La₃AsS₃ (R3c) by derived from a search for surface states (r²SCAN+rVV10) → share of the crystal's semilocal gap that the face keeps 100 %